At the HSE06-D3(BJ)//r2SCAN+rVV10 with a ωB97M-V cluster correction level, the etch step (*Ge)3GeH + HF(g) → (*Ge)3GeF + H2(g) (HF replacing H) on Ge(111), with one H on each top Ge atom (1.25 nm² cell) (remark: r2SCAN+rVV10 missed its lab check on barriers) shows an activation barrier (from the adsorbed state) of 1.58 eV, a transition-state energy (relative to the separated reactants) of 1.46 eV and a reverse barrier (from the adsorbed products) of 1.83 eV.
According to LAK on r2SCAN geometries, an O atom (bonded to 1 Ga and 2 Zn at 1.83 to 1.91 Å) in low-density non-crystalline InGaZnO₄ (mass density 5.53 g/cm³) (defect-free, melt-quenched sample 7) (remark: such values missed their lab check; a learned potential made the glass) has a quadrupole coupling C_Q of ¹⁷O of 5.01 MHz.
According to r2SCAN+rVV10, silicon (111), monolayer chlorine-terminated (one Cl per top Si atom), after 5.2 Cl per nm² are replaced by fluorine (1.15 nm² supercell) (remark: this method missed its lab check on level shifts) has a shift of the vacuum level from the unmodified surface (against the potential deep in the slab) of 0.46 eV.
According to B3LYP-D4/C-PCM, In–As bond cleavage in InCl₂(H₂O)-AsH₂ (a cluster model of InAs) by H₃PO₄ in aqueous solution (plus 3 explicit H2O, etchant conc. 1 M, route beginning with attachment of the incoming group to the metal) (remark: this method missed its lab check; the metal has fewer neighbors than in many solids, so may react far more easily than its film; the metal may hold too few waters; ωB97M-V's barriers on metals are below measured ones) has a Gibbs energy rise at 25 °C (between the two points that set ωB97M-V's barrier) of 47.3 kJ/mol.
According to HSE06-D3(BJ)//r2SCAN+rVV10, the reaction H* + H* → H2(g) (recombinative desorption) at two neighbouring rebonded atoms at a step's foot (Ge-H and Ge-H) on otherwise clean Si(001)-2×1 with rebonded SB steps (4.73 nm² cell) (remark: r2SCAN+rVV10 missed its lab check on barriers; a structure isn't fully relaxed; the steps were kept buckled, though a level form with spins is lower in some methods) has an activation barrier of 1.60 eV and a reverse barrier (from the adsorbed products) of 0.27 eV.
At the LAK on r2SCAN geometries level, an O atom (bonded to 4 In; 3.82 Å from the defect) at an O vacancy holding one H (charge +1; as H on metal; the missing O was bonded to 3 In; nearest metals In at 2.1 Å, In at 2.2 Å, In at 2.3 Å, In at 3.5 Å and In at 3.8 Å) in amorphous 10:1:1 indium-gallium-zinc oxide (remark: such values missed their lab check; a learned potential made the glass) shows a quadrupole coupling C_Q of ¹⁷O of 1.43 MHz.
At the DFT-r2SCAN level, a Ga atom (bonded to 4 O at 1.86 to 1.97 Å) in amorphous In-Ga mixed oxide with a molar In-to-Ga ratio of 3:1 (defect-free, melt-quenched sample 2) (remark: such values missed their lab check; a learned potential made the glass; the sign means little, as η is near 1) shows a quadrupole coupling C_Q of ⁷¹Ga of 29.9 MHz and a field-gradient asymmetry η of 0.97.
According to DFT-HSE06, Te on O's site in beta-Ga2O3 in C2/m (in its lowest form at each charge) (remark: not checked against measurements) has a change in formation energy at a hydrostatic volume change of -1.5% (charge 0) of 403 meV, a change in formation energy at a hydrostatic volume change of +1.5% (charge 0) of -393 meV, a change in formation energy at -2% biaxial strain in the (001) plane (charge 0) of 551 meV, a change in formation energy at +2% biaxial strain in the (001) plane (charge 0) of -542 meV, a change in formation energy at -1% strain under uniaxial stress along [100] (charge 0) of 54 meV and a change in formation energy at +1% strain under uniaxial stress along [100] (charge 0) of -56 meV.
At the r2SCAN+rVV10 level, one manganese atom on free-standing monolayer 1H-MoTe₂ with one molybdenum vacancy (as adsorbed, periodic sheet model with 62 atoms) shows a highest filled level relative to the vacuum (on the atom's side) of -4.52 eV and a lowest empty level relative to the vacuum (on the atom's side) of -4.14 eV.
According to one-shot HSE06 on r2SCAN+rVV10 orbitals and geometries, a freestanding (100)-oriented film of rocksalt GaN (Fm-3m, 4 cation layers thick) (clean surface) (remark: not checked against measurements; the k-mesh can miss a band edge) has an electron affinity (from the bulk band edge, mean of both faces) of 3.45 eV.
At the rev-vdW-DF2//r2SCAN+rVV10 level, the etch reaction NiO(s) + 2 CH3COOH(g) → Ni(CH3COO)2(g) + H2O(g) of solid NiO in Fm-3m (remark: only r2SCAN+rVV10 has a lab check's verdict; a structure isn't fully relaxed; another spin state is close in energy) shows an overall reaction energy per atom removed of 0.45 eV.
At the DFT-r2SCAN level, an N atom (bonded to 6 Ti at 2.10 to 2.20 Å; 2.9 Å from the defect's centre; 4.3 Å into the electrode from the electrode's outer plane) at O on N's site (4.3 Å into the electrode from the electrode's outer plane) in a stack of monoclinic ZrO₂(010) sandwiched between TiN(001) electrodes with an excess of 5.5 O atoms/nm² (remark: one small model of the interface) shows a Bader charge of N (ground state) of -1.83 e.
At the r2SCAN+rVV10//rev-vdW-DF2 level, the reaction Ru(PhEt)(chd)* + O* → Ru(cyclo[C(CHCH3)CHCHCHCHCH])(chd)* + OH* on Ru(0001) precovered with 5.0 O per nm² (1.59 nm² cell, PhEt: ethylbenzene, chd: 1,3-cyclohexadiene) (remark: the same calculation in rev-vdW-DF2 missed its lab check on clean surfaces' barriers) shows an activation barrier from the separately adsorbed reactants of 1.59 eV.
According to DFT-r2SCAN, an In atom (bonded to 5 O; to 6 O without the defect; 2.59 Å from the defect) at an O vacancy holding two H (charge +2; as one H on metal and a hydroxyl; the missing O was bonded to 4 In; nearest metals In at 2.0 Å, In at 2.1 Å, In at 2.4 Å, In at 2.6 Å and In at 3.5 Å) in amorphous In-Zn oxide (In:Zn = 1:1) (remark: not checked against measurements; a learned potential made the glass; without the cell's charged background, about 0.2 eV higher per unit of positive charge; with the core hole its sign may differ) has an initial-state In 1s binding-energy shift (relative to its element's mean in the defect-free film) of -0.01 eV and an initial-state In 1s binding-energy shift (relative to the same atom without the defect) of 0.25 eV.
At the r2SCAN+rVV10 level, polar orthorhombic (Pca21) Hf0.5Zr0.5O2 with Sc on 6.25% of the cation sites and compensating vacancies on 1.56% of the O sites ((001) film at +1% biaxial strain, one quasi-random Hf15Zr15Sc2O63 cell, uniform polarization reversal with oxygen crossing the cation planes, through Pbcm) (remark: this method missed its lab check; real films switch at far lower fields) shows an intrinsic coercive field from the path's steepest slope (forward) of 16.8 MV/cm and an intrinsic coercive field from the path's steepest slope (backward) of 16.3 MV/cm.
According to r2SCAN+rVV10, an isolated slab with 6 metal-atom layers built from bulk P42/nmc Hf₀.₅Zr₀.₅O₂ in the (110) orientation (uncapped, strained -3% along both in-plane axes, Hf and Zr each occupying every other cation plane, face indexed on a 3.6 × 3.6 × 5.2 Å lattice) (remark: not checked against measurements; it may have no barrier to the lower form; only metastable) has a mean bond length of O bound to 2 cations (at the surface) of 2.01 Å, a mean Bader charge of O bound to 2 cations (at the surface) of -1.26 e, a mean bond length of O bound to 4 cations (at the surface) of 2.21 Å and a mean Bader charge of O bound to 4 cations (at the surface) of -1.33 e.
At the a collision-limit estimate on ωB97M-V//PBE0-D3(BJ) level, the gas-phase reaction ZrCl → Zr + Cl (remark: not checked against measurements; spin-orbit coupling is treated only roughly; a ground state's spin is unsure) shows a log10 of an upper bound on the high-pressure rate constant in s⁻¹ (200 °C) of -35.5, a log10 of an upper bound on the high-pressure rate constant in s⁻¹ (300 °C) of -26.7 and a log10 of an upper bound on the high-pressure rate constant in s⁻¹ (400 °C) of -20.6.
According to RPBE, C substituting for Si at the coincidence interface of tetragonal MoSi2(110) with Si-terminated 3C-SiC(111) (one impurity atom per 0.71 nm², near-coincidence match of 4:9 surface cells, in-plane rotation 0.1°, misfit accommodated by straining SiC -2% and -2.3%) (remark: the same calculation in r2SCAN missed its lab check; an idealized interface, with no sites tried inside the SiC; a lower, rearranged form isn't counted; includes a transfer of charge that parted faces wouldn't have) has a Rice-Wang change in the work of separation per solute atom (negative if embrittling) (solute on the SiC fracture surface) of -0.38 eV.
At the r2SCAN+rVV10 level, the 180° domain wall on the (213̄0) plane in wurtzite AgI (IDB*-type boundary kinked every 2½ cells, advancing by displacement of its kinks, biaxially strained by +3% in the plane normal to the polar axis) (remark: this method missed its lab check) shows an expansion across the wall of -16 pm.
According to r2SCAN+rVV10, wurtzite-structure AlN with 6.25% cation-site occupancy by hafnium and 2.08% charge-compensating metal-site vacancies (single-domain (0001) epitaxial film, +3% biaxial strain, alloy modeled by one Al₄₄Hf₃N₄₈ SQS) (remark: this method missed its lab check) has a piezoelectric constant d33,f of a clamped film (along its normal) of 11.00 pm/V.
At the r2SCAN-D4//ωB97X-D3(BJ) level, the gas-phase dissociative electron attachment e⁻ + ReO2H → Re(O)H⁻ + O (remark: not checked against measurements; a ground state's spin is unsure) shows a thermochemical threshold energy at 0 K of 5.79 eV.
According to optB88-vdW//r2SCAN+rVV10, the reaction RuCp2 → C10H9Ru* + H* (by C-H scission, with the H going to the surface's N; RuCp2 = bis(cyclopentadienyl)ruthenium) at a full inhibitor layer of acetic acid (bound by AcOH → C2H3O2* + ½ H2; 5.6 per nm²) on TiN(100) (clean surface) (surface cell area 1.78 nm²) (remark: not checked against measurements; a higher saddle may lie on the way) has a transition-state energy (relative to the separated reactants) of 2.95 eV, an activation barrier (from the adsorbed state) of 3.58 eV and a shift of the transition-state energy by the inhibitor (inhibited less uninhibited surface, each at its best site) of 2.64 eV.
At the PBEsol (partly with r2SCAN force constants) + T-matrix and Boltzmann transport level, the Hf_{Ga} defect in zincblende GaAs in F4̄3m ([defect] = 1×10²⁰ cm⁻³, q = +1, ignoring scattering from mobile carriers) (remark: the same calculation in r2SCAN missed its lab check on dopants that give free carriers; the defect's scattering is probably a little low; from a small supercell, whose images affect the defect strongly) shows a reduction of the lattice thermal conductivity at 300 K of 49 % and an added thermal resistivity at 300 K of 27 m K/kW.
According to r2SCAN + Boltzmann transport with a constant mean free path, Cu5Sn2Te7 in C2 (r2SCAN structure, axes b < c < a) (remark: this method missed its lab check; without dispersion, so weakly bound layers or chains may lie too far apart) has an apparent carrier density from the size of the mean Hall coefficient at 295 K of 0.387 ×10²² cm⁻³ and a Hall mobility at 295 K per nm of mean free path of 3.70 cm²/(V s).